We ran transition-state theory on optB88-vdW//r²SCAN+rVV10 on the reaction O-H* + Ru(tmm)(CO)3 → O-Ru(CO)3(tmm·H)* (Ru(tmm)(CO)3 = tricarbonyl(trimethylenemethane)ruthenium) on amorphous SiO2 with 4.1 OH per nm² (1.45 nm² cell, gas at 10 Pa) (remark: r2SCAN+rVV10 missed its lab check on sticking probabilities; one patch of a glass that a learned potential made; the product can fall back, so it assumes a further step that takes 1 s; the reference surface relaxed to a lower form; the slab has a lower form) and found that its log10 of the net rate per site in s⁻¹ at 150 °C, for this reaction in the absence of competing ones is -0.4, its log10 of the net rate per site in s⁻¹ at 250 °C, for this reaction in the absence of competing ones is -2.8, its log10 of the net rate per site in s⁻¹ at 350 °C, for this reaction in the absence of competing ones is -4.6 and its log10 of the net rate per site in s⁻¹ at 450 °C, for this reaction in the absence of competing ones is -5.9.